Ca2RhZrO6 (space group P21/c) / r²SCAN / density ρ 5.09 g cm⁻³
strontium hexafluorozirconate (SrZrF$_6$) (space group No. 225) / r²SCAN / density ρ 2.79 g cm⁻³
barium metatantalate (BaTa$_2$O$_6$) (space group No. 51) / r²SCAN / density ρ 7.78 g cm⁻³ [measured: BaTa2O6 (hexagonal, P6/mmm): density 7.65 g/cm³ (experimental density)]
AgPSe$_3$ (space group No. 12) / r2SCAN+rVV10 (remark: elastically unstable) / density ρ 5.32 g cm⁻³
Ti$_6$Ga$_2$C (space group No. 225) / r²SCAN (remark: elastically unstable) / density ρ 5.34 g cm⁻³
YGa$_2$BO$_6$ (space group No. 15) / r²SCAN / density ρ 4.87 g cm⁻³
SrSn4Se5 (space group Immm) / r2SCAN+rVV10 / density ρ 5.73 g cm⁻³
NpAl3 (space group Pm-3m) / r²SCAN / density ρ 6.80 g cm⁻³ [measured: density 6.817 g/cm³ (X-ray density)]
YCu$_4$Sn (space group No. 216) / r²SCAN (remark: elastically unstable) / density ρ 8.15 g cm⁻³
6H-Ba3CeO9Ru2 / r²SCAN / density ρ 6.74 g cm⁻³
MgPdAgAu (space group No. 216) / r²SCAN (remark: elastically unstable) / density ρ 10.9 g cm⁻³
Ba$_4$Sn$_5$Ge$_2$ (space group No. 10) / r²SCAN / density ρ 5.71 g cm⁻³
MnGeF4 (space group C2/c) / r2SCAN+U / density ρ 4.12 g cm⁻³
BaSr$_6$Bi$_3$Fe$_3$O$_{16}$ (space group No. 107) / r2SCAN+U / density ρ 6.39 g cm⁻³
Sc$_3$FeCo$_2$ (space group No. 123) / r²SCAN / density ρ 5.30 g cm⁻³
ZrOsP (space group No. 189) / r²SCAN / density ρ 11.3 g cm⁻³